Crystal	Space group	Case	Functional	Remark	E_surf [J/m^2]
Al1 Cu1 Ge2 N4(210) surface	Pc, no. 7	-	DFT-r2SCAN	may be polar	1.89
Fe2 Mn4 V5(11-20) surface	R-3m, no. 166	-	DFT-r2SCAN	-	2.40
RhIrCu2	P4mm	(102) surface	DFT-r2SCAN	-	2.02
N20 Zr19(0001) surface	P-3m1, no. 164	-	DFT-r2SCAN	-	0.21
CaNd3Ru4O12	Pm	(11-1) surface	DFT-r2SCAN	-	1.58
Si2 Sm1 Tc2(001) surface	I4/mmm, no. 139	-	DFT-r2SCAN	-	1.63
C7 W8(30-31) surface	P-6m2, no. 187	-	DFT-r2SCAN	-	3.47
magnesium zirconium trioxide (MgZrO3)	R3c, no. 161	(11-26) surface	DFT-r2SCAN	-	1.78
antiperovskite Fe3ZnC(100) surface	-	-	DFT-r2SCAN	-	1.81
Ca8 Co1 Mn15 P16(010) surface	P1, no. 1	-	DFT-r2SCAN	may be polar	1.10
Mn31ReN32	Pm-3m	(001) surface	DFT-r2SCAN	-	0.91
Ag1 Ca4 Zn3(111) surface	Pmm2, no. 25	-	DFT-r2SCAN	-	0.69
Be4 Ga2 Ge2 Si3 Th5(151) surface	Cmcm, no. 63	-	DFT-r2SCAN	-	1.33
N1 Ni1 Th2(150) surface	Cmcm, no. 63	NSP calculation	DFT (LDA)	-	1.37
Mn10RhPd33I2	Amm2	(001) surface	DFT-r2SCAN	-	0.07
LaAlN2	I-42d	(211) surface	DFT-r2SCAN	-	1.29